According to v2-sregTM, a boron-for-aluminum substitution (BAl) in B2 cobalt monoaluminide [Pm-3m, No. 221] (6.25% B doping) (remark: doubtful: the k-mesh, or the interpolation on it, may be too coarse) has a DOS within ~0.4 eV of E<sub>F</sub> of 0.464 states/eV per atom. At the DFT-HSE06 level, a (100) film of Pd<sub>2</sub>Si<sub>2</sub>Sr (roughly 8 Å in thickness, outermost Pd sites occupied by Cu) shows an E<sub>vac</sub> − E<sub>F</sub> of 3.81 eV. According to DFT-r2SCAN, a neutral zinc-site vacancy (VZn) (site 1 of 4) in monoclinic CuHf<sub>3</sub>Zn<sub>8</sub> [Cm, No. 8] (36-atom supercell) has an avg. 1NN radial relaxation around the defect (+ outward, − inward) of -0.083 angstrom and a largest displacement of a host atom of 0.093 angstrom. At the DFT (LDA) level, rhombohedral Cd<sub>3</sub>Se<sub>4</sub>Te<sub>4</sub>Zn<sub>5</sub> [R3m, No. 160] shows a calculated energy gap between occupied and unoccupied states of 0.000 eV. According to PET-OMat-S (machine-learned potential), a lead-for-gallium substitution (PbGa) (site 3 of 3) in orthorhombic Al<sub>3</sub>Ba<sub>2</sub>Ga<sub>4</sub>Mg [C222, No. 21] (1 out of 12) has a substitution energy of 0.30 eV. At the DFT-HSE06 level, tetragonal Ba<sub>2</sub>O<sub>6</sub>SnTi [P4/mmm, No. 123] shows a heat of formation of -2.79 eV per atom. At the SevenNet-0 (machine-learned potential) level, tetragonal Al<sub>2</sub>NiRh [P4/mmm, No. 123] shows a heat of formation of -0.88 eV per atom. At the DFT-r2SCAN level, a silicon-for-aluminum substitution (SiAl) in hexagonal AlSn<sub>3</sub>Zr<sub>5</sub> [P6<sub>3</sub>/mcm, No. 193] (1 out of 4) shows a substitution energy of -1.09 eV. According to r²SCAN+SOC, a neutral tungsten-site vacancy (VW) (site 1 of 3) in trigonal C<sub>3</sub>Nb<sub>2</sub>TaW<sub>3</sub> [P3m1, No. 156] (36-atom supercell) has a DOS within ~0.4 eV of E<sub>F</sub> of 0.370 states/eV per atom. At the DFT-PBEsol level, the (110) surface of TaMn [Pm-3m] (12.8 Å film) shows a calculated VBM–CBM gap of 0.00 eV. According to DFT-PBEsol, a zirconium-for-titanium substitution (ZrTi) in rhombohedral magnesium fluorotitanate [R-3, No. 148] (1 out of 4) has a substitution energy of -1.43 eV. At the rVV10 level, IrSnS4 [C2/m] shows a bulk modulus K of 48 GPa. According to DFT-r2SCAN, the (100) surface of NaCaClBr2 [Cmcm] (8.2 Å film) has a calculated minimum direct band gap of 4.268 eV. According to DFT-r2SCAN, Al2C [P-3m1] has a V/N of 12.2 Å^3/atom. At the MACE-MPA-0 (machine-learned potential) level, Sb substituting for Ni in Ni [Fm-3m] (1 in 27) shows a substitution energy of -0.14 eV. According to DFT-PBEsol, orthorhombic Au<sub>3</sub>Ba<sub>2</sub>Ga<sub>3</sub>SrZn<sub>6</sub> [Fmm2, No. 42] has a V/N of 21.1 Å^3/atom. According to DFT-HSE06, a neutral silicon-site vacancy (VSi) (next to 1 Ge, 3 Hf, 4 Si and 2 Ti) in monoclinic GeHf<sub>2</sub>Si<sub>7</sub>Ti<sub>2</sub> [C2, No. 5] (24 atoms per supercell, pure elements as reference) (remark: doubtful: it includes the strain energy of another functional's geometry) has a formation energy of 2.50 eV. According to r²SCAN+SOC, triclinic Al<sub>7</sub>IrPd<sub>8</sub> [P1, No. 1] (near configuration) (remark: doubtful: it includes the strain energy of another functional's geometry) has a pair association energy (negative favors association) of -0.789 eV. According to DFT-PBEsol, the (110) face of monoclinic InPd<sub>2</sub> [C2/m, No. 12] (film thickness 7.4 Å) has an E<sub>vac</sub> − E<sub>F</sub> of 4.41 eV. According to DFT-HSE06, tetragonal rubidium copper trifluoride [I4/mcm, No. 140] has a calculated VBM–CBM gap of 0.00 eV. According to HISS, the (001) face of monoclinic Ge<sub>4</sub>Ni<sub>3</sub> [C2/m, No. 12] (film thickness 14.0 Å) has an E<sub>vac</sub> − E<sub>F</sub> of 4.60 eV. According to rVV10, a sheet of BeTlSbCl6 [P3] (2 layers) (remark: doubtful) has a valence band maximum below the vacuum level of 4.36 eV. According to revPBE0, monoclinic Cd<sub>2</sub>SSe<sub>5</sub>Zn<sub>4</sub> [Cm, No. 8] has a calculated VBM–CBM gap of 2.77 eV. According to LDA+SOC, a neutral indium-site vacancy (VIn) in tetragonal InMgRh<sub>2</sub> [P4/mmm, No. 123] (32-atom supercell) has a DOS within ~0.4 eV of E<sub>F</sub> of 0.596 states/eV per atom.